crystal	symmetry	case	method	result
bixbyite In₂O₃	Ia3̄	substitutional Mn impurity at the In site, charge +1, spin 3/2, on the In site with 6 O at a mean 2.18 Å, about S6 symmetry, nucleus: In with 6 O at 2.11 to 2.22 Å, 3.82 Å from the atom with the most spin, mean of 6 alike	HSE06 hybrid DFT	quadrupole coupling eQVzz/h of ¹¹⁵In -137 MHz; field-gradient asymmetry η 0.48; net spin on the atom (in its Voronoi cell) 0.001 electrons; net s spin on the atom (in its PAW sphere) 0.001 electrons; net p spin on the atom (in its PAW sphere) 0.001 electrons; net d spin on the atom (in its PAW sphere) -0.001 electrons
InGaZnO₄	P2/m	substitutional N impurity at the O site, Ga and Zn ordered in rows, charge 0, spin 1/2, on the O site with 2 Ga and 2 Zn at a mean 2.03 Å, about Cs symmetry, nucleus: In with 6 O at 2.14 to 2.22 Å, 3.22 Å from the atom with the most spin	DD-PBE0 on HSE06 geometries	quadrupole coupling eQVzz/h of ¹¹⁵In 152 MHz; net spin on the atom (in its Voronoi cell) -0.001 electrons